Computed values

HSE06 on r2SCAN+rVV10 geometries run on Pca2₁ ZrO2, epitaxially strained to the (001) plane of the polar phase at -1% biaxial strain, in its own lowest-energy orientation (remark: not checked against measurements) finished: highest filled level relative to the polar Pca21 film's (aligned at the anions) = 0.00 eV, lowest empty level relative to the polar Pca21 film's (aligned at the anions) = 0.00 eV
HSE06 on r2SCAN+rVV10 geometries run on polar o-Hf0.5Zr0.5O2 with 6.25% of the cations replaced by Y and 1.56% of the O sites left vacant as compensation, Hf15Zr15Y2O63 SQS supercell, one configuration, matched to the polar phase's (001) plane at 0% biaxial strain, own lowest-energy orientation (remark: not checked against measurements) finished: highest filled level relative to the polar Pca21 film's (aligned at the anions) = 0.00 eV, lowest empty level relative to the polar Pca21 film's (aligned at the anions) = 0.00 eV
HSE06 on r2SCAN+rVV10 geometries run on polar orthorhombic HfO2 with Ce substituting for 6.25% of the cations, Hf30Ce2O64 SQS supercell, one configuration, matched to the polar phase's (111) plane at -3% biaxial strain, own lowest-energy orientation (remark: not checked against measurements) finished: highest filled level relative to the polar Pca21 film's (aligned at the anions) = 0.00 eV, lowest empty level relative to the polar Pca21 film's (aligned at the anions) = 0.00 eV
HSE06 on r2SCAN+rVV10 geometries run on monoclinic Hf0.5Zr0.5O2, space group P21/c, doped with magnesium (3.12% of cation sites) and containing 1.56% compensating oxygen vacancies, Zr16Hf15MgO63 SQS supercell, one configuration, matched to the polar phase's (001) plane at 0% biaxial strain, own lowest-energy orientation (remark: not checked against measurements) finished: highest filled level relative to the polar Pca21 film's (aligned at the anions) = -0.06 eV, lowest empty level relative to the polar Pca21 film's (aligned at the anions) = 0.13 eV
HSE06 on r2SCAN+rVV10 geometries run on polar o-HfO2 with 6.25% of the cations replaced by Al and 1.56% of the O sites left vacant as compensation, Hf30Al2O63 SQS supercell, one configuration, matched to the polar phase's (001) plane at -2% biaxial strain, own lowest-energy orientation (remark: not checked against measurements) finished: highest filled level relative to the polar Pca21 film's (aligned at the anions) = -0.11 eV, lowest empty level relative to the polar Pca21 film's (aligned at the anions) = -0.23 eV
HSE06 on r2SCAN+rVV10 geometries run on polar o-ZrO2 with 3.12% of the cations replaced by Sr and 1.56% of the O sites left vacant as compensation, Zr31SrO63 SQS supercell, one configuration, matched to the polar phase's (001) plane at +1% biaxial strain, own lowest-energy orientation (remark: not checked against measurements) finished: highest filled level relative to the polar Pca21 film's (aligned at the anions) = -0.01 eV, lowest empty level relative to the polar Pca21 film's (aligned at the anions) = 0.04 eV
HSE06 on r2SCAN+rVV10 geometries run on monoclinic P21/c Hf0.5Zr0.5O2, Hf16Zr16O64 SQS supercell, one configuration, matched to the polar phase's (111) plane at 0% biaxial strain, own lowest-energy orientation (remark: not checked against measurements; the monoclinic phase is strongly distorted) finished: highest filled level relative to the polar Pca21 film's (aligned at the anions) = -0.19 eV, lowest empty level relative to the polar Pca21 film's (aligned at the anions) = 0.08 eV
HSE06 on r2SCAN+rVV10 geometries run on antipolar Pbca-HfO2 with 3.12% of the host cations replaced by barium and 1.56% of the oxygen sites left vacant to compensate, Hf31BaO63 SQS supercell, one configuration, matched to the polar phase's (001) plane at -3% biaxial strain, own lowest-energy orientation (remark: not checked against measurements) finished: highest filled level relative to the polar Pca21 film's (aligned at the anions) = -0.25 eV, lowest empty level relative to the polar Pca21 film's (aligned at the anions) = -0.13 eV
HSE06 on r2SCAN+rVV10 geometries run on P42/nmc tetragonal HfO2 containing 6.25% silicon on the metal sites, Hf30Si2O64 SQS supercell, one configuration, matched to the polar phase's (111) plane at -2% biaxial strain, own lowest-energy orientation (remark: not checked against measurements; the tetragonal cell is distorted, and is tetragonal only on average) finished: highest filled level relative to the polar Pca21 film's (aligned at the anions) = -0.09 eV, lowest empty level relative to the polar Pca21 film's (aligned at the anions) = 0.01 eV
HSE06 on r2SCAN+rVV10 geometries run on polar orthorhombic (Pca21) ZrO2 with Ba on 3.12% of the cation sites and compensating vacancies on 1.56% of the O sites, clamped to the polar phase's (001) plane at -3% biaxial strain, in its own lowest orientation, one quasi-random Zr31BaO63 cell (remark: not checked against measurements) finished: highest filled level relative to the polar Pca21 film's (aligned at the anions) = -0.13 eV, lowest empty level relative to the polar Pca21 film's (aligned at the anions) = -0.12 eV
HSE06 on r2SCAN+rVV10 geometries run on polar o-ZrO2 with 6.25% of the cations replaced by Sc and 1.56% of the O sites left vacant as compensation, Zr30Sc2O63 SQS supercell, one configuration, matched to the polar phase's (001) plane at -1% biaxial strain, own lowest-energy orientation (remark: not checked against measurements) finished: highest filled level relative to the polar Pca21 film's (aligned at the anions) = 0.00 eV, lowest empty level relative to the polar Pca21 film's (aligned at the anions) = 0.00 eV
HSE06 on r2SCAN+rVV10 geometries run on Pca2₁ HfO2, epitaxially strained to the (101) plane of the polar phase at -1% biaxial strain, in its own lowest-energy orientation (remark: not checked against measurements) finished: highest filled level relative to the polar Pca21 film's (aligned at the anions) = 0.00 eV, lowest empty level relative to the polar Pca21 film's (aligned at the anions) = 0.00 eV
HSE06 on r2SCAN+rVV10 geometries run on monoclinic HfO2, space group P21/c, doped with strontium (3.12% of cation sites) and containing 1.56% compensating oxygen vacancies, Hf31SrO63 SQS supercell, one configuration, matched to the polar phase's (001) plane at 0% biaxial strain, own lowest-energy orientation (remark: not checked against measurements) finished: highest filled level relative to the polar Pca21 film's (aligned at the anions) = -0.02 eV, lowest empty level relative to the polar Pca21 film's (aligned at the anions) = 0.15 eV
HSE06 on r2SCAN+rVV10 geometries run on antipolar orthorhombic (Pbca) Hf0.5Zr0.5O2 with Gd on 6.25% of the cation sites and compensating vacancies on 1.56% of the O sites, clamped to the polar phase's (001) plane at 0% biaxial strain, in its own lowest orientation, one quasi-random Hf15Zr15Gd2O63 cell (remark: not checked against measurements; 4f levels left out) finished: highest filled level relative to the polar Pca21 film's (aligned at the anions) = -0.08 eV, lowest empty level relative to the polar Pca21 film's (aligned at the anions) = 0.06 eV
HSE06 on r2SCAN+rVV10 geometries run on antipolar Pbca-ZrO2 with 6.25% of the host cations replaced by cerium, Zr30Ce2O64 SQS supercell, one configuration, matched to the polar phase's (111) plane at -1% biaxial strain, own lowest-energy orientation (remark: not checked against measurements) finished: highest filled level relative to the polar Pca21 film's (aligned at the anions) = -0.13 eV, lowest empty level relative to the polar Pca21 film's (aligned at the anions) = 0.04 eV
HSE06 on r2SCAN+rVV10 geometries run on polar orthorhombic (Pca21) ZrO2 with Mg on 3.12% of the cation sites and compensating vacancies on 1.56% of the O sites, clamped to the polar phase's (111) plane at -3% biaxial strain, in its own lowest orientation, one quasi-random Zr31MgO63 cell (remark: not checked against measurements) finished: highest filled level relative to the polar Pca21 film's (aligned at the anions) = 0.00 eV, lowest empty level relative to the polar Pca21 film's (aligned at the anions) = -0.01 eV